Computed values

According to r2SCAN meta-GGA, Au₆Cu₆PdZn₃ (P4/mmm) has a formation energy per atom of -0.1 eV atom⁻¹.

At the r2SCAN+rVV10 level, La32RuTe23 (I-4) shows a formation energy per atom of -1.5 eV atom⁻¹.

At the r2SCAN+rVV10 level, AlC₂KN₄ (I-42d) shows a formation energy per atom of -0.6 eV atom⁻¹.

According to r2SCAN+rVV10, CoMg₂N₂ (Cmme) has a formation energy per atom of -0.6 eV atom⁻¹.

At the r2SCAN meta-GGA level, In₃N₄Zn₃ (R3m) shows a formation energy per atom of 0.0 eV atom⁻¹.

According to r2SCAN+U, MoO₅Pb (C2/c) has a formation energy per atom of -1.5 eV atom⁻¹.

At the r2SCAN meta-GGA level, SmNi2As2 (P4/nmm) shows a formation energy per atom of -0.9 eV atom⁻¹.

At the r2SCAN meta-GGA level, Ni₆Pd₆Y₅ (Imm2) shows a formation energy per atom of -0.5 eV atom⁻¹.

At the r2SCAN meta-GGA level, TiGeSi (Cmcm) shows a formation energy per atom of -0.5 eV atom⁻¹.

According to r2SCAN meta-GGA, Ba₂GaO₆Ta (P6₃mc) has a formation energy per atom of -3.0 eV atom⁻¹.

According to r2SCAN meta-GGA, Al3CrVSiO12 (P-1) has a formation energy per atom of -2.7 eV atom⁻¹.

According to r2SCAN meta-GGA, Sr4TiO6 (R-3c) has a formation energy per atom of -3.2 eV atom⁻¹.

According to r2SCAN meta-GGA, BiSb₃Y₄ (P6₃/mmc) has a formation energy per atom of -1.3 eV atom⁻¹.

According to r2SCAN meta-GGA, GeLaPd (P6₃/mmc) has a formation energy per atom of -1.0 eV atom⁻¹.

At the r2SCAN meta-GGA level, Hf₂O₆Th (C2/m) shows a formation energy per atom of -3.9 eV atom⁻¹.

According to r2SCAN meta-GGA, Au₇Pd (I4/mmm) has a formation energy per atom of -0.1 eV atom⁻¹.